{"formula": "tetragonal Cs₂MgMnCl₆", "sg": "I4/mmm, No. 139", "case": "substitutional tellurium impurity at the chlorine site (TeCl), substitution level 1/18", "xc": "DFT (r2SCAN)", "highest spin magnetic moment among all atomic sites [Bohr magnetons]": 4.592}
{"formula": "trigonal Mo₂Ru₃Co₂", "sg": "P3m1, No. 156", "case": "substitutional nickel impurity at the cobalt site (NiCo) (site 4 of 4), Ni doping level: 8.33%", "xc": "DFT (r2SCAN)", "density of states within about 0.4 eV of the Fermi energy [states/eV per atom]": 0.936, "spin polarization near the Fermi level [%]": -19.34, "total magnetic moment per cell [Bohr magnetons]": 19.44, "highest spin magnetic moment among all atomic sites [Bohr magnetons]": 2.000}
{"formula": "AgCu2AuSn2", "sg": "Cmcm", "case": "(010) surface, 18.9 Å film", "xc": "r²SCAN+SOC", "electron work function [eV]": 4.56}
{"formula": "Pd13Te3", "sg": "Fd-3m", "case": "Cd substituting for Pd (next to 10 Pd and 4 Te), 1 in 26", "xc": "MN15-L", "density of states within about 0.4 eV of the Fermi energy [states/eV per atom]": 0.510}
{"formula": "hexagonal MnCuGa", "sg": "P6̄2m, No. 189", "case": "(101̄0) surface plane, d_slab = 8.1 Å", "xc": "hybrid DFT (HSE06)", "total magnetic moment per atom [μ_B/atom]": 1.41}
{"formula": "tetragonal MnCo₈", "sg": "I4/mmm, No. 139", "case": "(001) surface plane, d_slab = 6.9 Å", "xc": "DFT-PBEsol", "total magnetic moment per atom [μ_B/atom]": 1.87}
{"formula": "hexagonal Zr₅BSn₃", "sg": "P6₃/mcm, No. 193", "case": "neutral tin vacancy (VSn), simulation box of 36 atoms", "xc": "optB86b-vdW", "density of states within about 0.4 eV of the Fermi energy [states/eV per atom]": 0.688}
{"formula": "tetragonal Ti₃Ru", "sg": "P4/mmm, No. 123", "xc": "r²SCAN+SOC", "volume per atom [A^3/atom]": 15.8}